Within B3LYP-D4/C-PCM, the second intermediate in the aqueous cleavage of the Si-N bond of Si(OSiH3)3-NHSiH3 (a cluster model of silicon oxynitride) by F⁻ (3 further explicit waters, etchant at 1 mol/L, associative path; at this point: adduct) is found to have a Si–N(leaving group) distance of 2.057 Å.
the third transition state in the aqueous cleavage of the Si-N bond of Si(NH2)2(OH)-NHSiH3 (a cluster model of silicon nitride) by OH⁻ with N(CH3)4⁺ (3 further explicit waters, etchant at 1 mol/L, its parts already together, associative path; at this point: Si-N breaks) was studied in B3LYP-D4/C-PCM, where its Si–N(leaving group) distance equals 2.471 Å and its imaginary frequency magnitude equals 140 cm-1.
the transition state of the gas-phase reaction Si(CH3)3(NHSi(CH3)3) + SiH3NHSiH3 → Si(CH3)3(N(SiH3)2) + Si(CH3)3(NH2) (singlet path; second reactant: a molecular model of an imide bridge; surface modeled: silicon nitride) was studied in ωB97X-D3(BJ), where its breaking Si–N bond length equals 1.92 Å, its Si–N Mayer BO (bond being broken) equals 0.75, its breaking H–N bond length equals 1.86 Å, its H–N Mayer BO (bond being broken) equals 0.08, its Si-N distance (forming bond) equals 2.30 Å and its MBO of the forming Si–N bond equals 0.42.
Within B3LYP-D4/C-PCM, the fifth transition state in the aqueous cleavage of the Si-N bond of Si(NH2)F2-NH2 (a cluster model of silicon nitride) by HF (3 further explicit waters, etchant at 1 mol/L, associative path; at this point: Si-N breaks) is found to have a Si–N(leaving group) distance of 3.015 Å and an imaginary frequency magnitude of 127 cm-1.
the first transition state for Si-N bond breaking in aqueous etching of SiCN (cluster model Si(NH2)3-N(CH3)2, H2O attack assisted by H3PO4) (3 further explicit waters, etchant at 1 mol/L, associative path; at this point: Si-O forms and H transfer) was studied in B3LYP-D4/C-PCM, where its Si–N(leaving group) distance equals 1.914 Å, its imaginary frequency magnitude equals 125 cm-1, its Si-O distance (forming bond) equals 2.395 Å and its angle θ between the incipient bond and the bond to the leaving group (LG) equals 172 deg.
Within B3LYP-D4/C-PCM, the fifth intermediate in the aqueous cleavage of the Si-N bond of Si(NH2)3-N(CH3)SiH3 (a cluster model of SiCN) by water (helped by H3PO4) (3 further explicit waters, etchant at 1 mol/L, associative path; at this point: adduct) is found to have a Si–N(leaving group) distance of 1.799 Å.
the fourth intermediate in the aqueous cleavage of the Si-N bond of Si(OSiH3)(NH2)2-NHSiH3 (a cluster model of silicon oxynitride) by acid hydrolysis with H3O⁺ (3 further explicit waters, etchant at 1 mol/L, associative path; at this point: adduct) was studied in B3LYP-D4/C-PCM, where its Si–N(leaving group) distance equals 1.769 Å.
the third transition state for Si–N bond cleavage by aqueous HF in the silicon nitride cluster model Si(NH2)2F-NHSiH3 (6 further explicit waters, etchant at 1 mol/L, associative path; at this point: H transfer) was studied in B3LYP-D4/C-PCM, where its Si–N(leaving group) distance equals 1.782 Å and its imaginary frequency magnitude equals 690 cm-1.
the second transition state in the aqueous cleavage of the Si-N bond of SiF3-NH2 (a cluster model of silicon nitride) by HF with H3O⁺ (3 further explicit waters, etchant at 1 mol/L, its parts already together, associative path; at this point: Si-O forms) was studied in B3LYP-D4/C-PCM, where its Si–N(leaving group) distance equals 1.911 Å, its imaginary frequency magnitude equals 47 cm-1, its Si-O distance (forming bond) equals 2.966 Å and its angle θ between the incipient bond and the bond to the leaving group (LG) equals 81 deg.
TS2 (Si(OH)3-NHSi(CH3)3 + H3PO4, Si–N cleavage, SiCN cluster model, aq.) (3 further explicit waters, etchant at 1 mol/L, associative path; at this point: Si-N breaks and H transfer) was studied in B3LYP-D4/C-PCM, where its Si–N(leaving group) distance equals 2.457 Å and its imaginary frequency magnitude equals 119 cm-1.
Within ωB97X-D3(BJ), the gas-phase reaction Si(CH3)3(N(CH3)2) + Si(CH3)(OSiH3)3 → Si(CH3)4 + Si(OSiH3)3(N(CH3)2) (second reactant: a molecular model of a methyl; surface modeled: a low-k organosilicate) is found to have a R_Si–N (reacting bond in reactant 1) of 1.74 Å, a Mayer's bond order for the reacting silicon-nitrogen bond in the first-listed reactant of 1.07, a Hirshfeld partial charge on the Si atom of the first reactant of 0.41 e, an internuclear distance of the reacting Si–C bond in the second reactant of 1.84 Å, a Mayer bond order in reactant 2 of the Si–C bond involved in the reaction of 1.22 and a Hirshfeld partial charge on Si at the reaction site of the second reactant of 0.57 e.
the third transition state in the aqueous cleavage of the Si-N bond of Si(NH2)2F-NHSiH3 (a cluster model of silicon nitride) by OH⁻ (3 further explicit waters, etchant at 1 mol/L, associative path; at this point: Si-N breaks and H transfer) was studied in B3LYP-D4/C-PCM, where its Si–N(leaving group) distance equals 2.368 Å and its imaginary frequency magnitude equals 143 cm-1.
the second transition state in the aqueous cleavage of the Si-N bond of Si(NH2)2F-NH2 (a cluster model of silicon nitride) by F⁻ (3 further explicit waters, etchant at 1 mol/L, associative path; at this point: 2 H transfers) was studied in B3LYP-D4/C-PCM, where its Si–N(leaving group) distance equals 1.726 Å and its imaginary frequency magnitude equals 782 cm-1.
the second transition state in the aqueous cleavage of the Si-N bond of Si(NH2)2F-NHSiH3 (a cluster model of silicon nitride) by NH2OH (by its O) (3 further explicit waters, etchant at 1 mol/L, associative path; at this point: H transfer) was studied in B3LYP-D4/C-PCM, where its Si–N(leaving group) distance equals 1.743 Å and its imaginary frequency magnitude equals 829 cm-1.
Within B3LYP-D4/C-PCM, the fifth transition state in the aqueous cleavage of the Si-N bond of Si(NH2)F2-N(SiH3)2 (a cluster model of silicon nitride) by water (3 further explicit waters, in pure water, associative path; at this point: Si-N breaks) is found to have a Si–N(leaving group) distance of 2.444 Å and an imaginary frequency magnitude of 99 cm-1.
the first intermediate in the aqueous cleavage of the Si-N bond of Si(OH)3-NH2 (a cluster model of silicon nitride) by water (helped by ethylenediamine) (3 further explicit waters, etchant at 1 mol/L, associative path; at this point: adduct) was studied in B3LYP-D4/C-PCM, where its Si–N(leaving group) distance equals 2.036 Å.